First-principles data

We ran PET-OMat-S (machine-learned potential) on IrHf₂NbO₈ (Cmm2) (uniaxial [100] strain of -2.4%) and found that its average volume per atom is 12.0 Å3/atom.

When InAlMgO₄ (R3m) is calculated with SevenNet-l3i5 (machine-learned potential), the elastic stiffness coefficient c44 is 64.12 GPa, the Voigt-Reuss-Hill Poisson ratio ν_VRH is 0.321, the longitudinal wave velocity of the polycrystalline aggregate is 7.016 km s⁻¹, the speed of sound (shear waves, polycrystal) is 3.604 km s⁻¹ and the θ_D^el is 531.8 K.